{"compound": "otherwise H-passivated Si(001)-2×1 surface", "system": "reaction SiHCl3(g) → SiHCl2* + Cl* (dissociative adsorption) at the two atoms of one dimer (bare Si and bare Si), surface cell area 2.36 nm²", "method": "transition-state theory on RPBE//r2SCAN+rVV10", "remark": "r2SCAN+rVV10 missed its lab check on barriers", "log₁₀ of the rate of crossing the barrier from the gas, per free site, in s⁻¹, at p = 1 Torr and T = 400 °C": -2.6, "log₁₀ of the rate of crossing the barrier from the gas, per free site, in s⁻¹, at p = 1 Torr and T = 600 °C": -1.7, "log₁₀ of the rate of crossing the barrier from the gas, per free site, in s⁻¹, at p = 1 Torr and T = 800 °C": -1.1, "log₁₀ of the rate of crossing the barrier from the gas, per free site, in s⁻¹, at p = 1 Torr and T = 1000 °C": -0.6}
{"compound": "α-cristobalite SiO2(101) with 4.9 single silanols per nm²", "system": "reaction O-InMe2* + H2O → O-InMe(OH)* + CH4 (co-reactant's ligand exchange; following O-H* + InMe3 → O-InMe2* + CH4; the grafted In is bonded to one O and one OH of the surface), 1.63 nm² cell", "method": "transition-state theory on HSE06-D3(BJ)//r2SCAN+rVV10", "remark": "r2SCAN+rVV10 missed its lab check on barriers", "log₁₀ of the rate of crossing the barrier from the gas, per free site, in s⁻¹, at p = 1 Torr and T = 100 °C": -4.0, "log₁₀ of the rate of crossing the barrier from the gas, per free site, in s⁻¹, at p = 1 Torr and T = 200 °C": -2.7, "log₁₀ of the rate of crossing the barrier from the gas, per free site, in s⁻¹, at p = 1 Torr and T = 300 °C": -1.9, "log₁₀ of the rate of crossing the barrier from the gas, per free site, in s⁻¹, at p = 1 Torr and T = 400 °C": -1.3, "common logarithm of the rate constant in s⁻¹ for the adsorbed reactant to cross the barrier at 100 °C": -2.2, "common logarithm of the rate constant in s⁻¹ for the adsorbed reactant to cross the barrier at 200 °C": 1.1}